Computed values

gaseous IrCp(NCMe), name: (acetonitrile)(cyclopentadienyl)iridium
functional: r2SCAN-D4//ωB97X-D3(BJ)
remark: not checked against measurements
vertical ionisation energy (VIE): 5.89 eV
AIE: 5.78 eV
adiabatic electron affinity: 1.10 eV
anion vertical detachment energy: 1.45 eV

coincidence interface of Ru(0001) with bcc Ta(110), 6:5 surface unit cells, twist angle 19.5°, in-plane strain in Ta of 0.2% and -1.8%
functional: GGA-PBEsol
remark: not checked against measurements; an idealized interface
work of cleaving inside the Ru, leaving its interfacial layer attached: 5.26 J m⁻²